First-principles data

| formula | symmetry | case | theory | result |
|---|---|---|---|---|
| Co4FeNi2 | R3m, rhombohedral | - | SevenNet-0 (machine-learned potential) | formation energy 0.03 eV atom⁻¹ |
| MgBe3Se4 | P-43m | +3% biaxial strain in the (001) plane | GFN1-xTB (tight binding) | E_strained − E_unstrained 12.62 meV per atom; average in-plane stress (σxx + σyy)/2 (tensile > 0) 3.490 GPa |
| platinum pernitride | Pa-3, cubic | uniaxial ε_[001] = +1.5%, ε⊥ = 0 | PBEsol | E_strained − E_unstrained 4.794 meV per atom; σ (uniaxial, tension positive) 10.83 GPa |
| MoNb4W5 | P4/mmm, tetragonal | uniaxial ε_[100] = -2.4%, ε⊥ = 0 | PBEsol | electronic density of states near the Fermi level (within about 0.2 eV) 0.487 states/eV per atom; E_strained − E_unstrained 14.67 meV per atom; σ (uniaxial, tension positive) -11.63 GPa |